PET-OMat-S (machine-learned potential) gives monoclinic lithium silver selenide LiAgSe [P2₁] (remark: without LO-TO splitting) a highest zone-center phonon frequency of 321 cm-1.

r²SCAN gives a Ge_{As} center in cubic silver tetrathioarsenate [P-43m] (site fraction 1/4) (remark: doubtful) a density of states within about 0.4 eV of the Fermi level of 0.188 states/eV per atom.